PBEsol on HSE06 geometries gives Cd on Al's site in wurtzite AlN (space group P63mc) (charge 0, spin 1/2, about C3v symmetry, nucleus: N with 3 Al at 1.90 Å and 1 Cd at 2.26 Å, with the most spin) a ¹⁴N isotropic hyperfine coupling constant of 10.0 MHz, a ¹⁴N anisotropic hyperfine constant b (A∥ = a + 2b) of 19.0 MHz, a CQ(¹⁴N) of 3.77 MHz and a spin-up minus spin-down electron count in the atom's Voronoi cell of 0.396 electrons.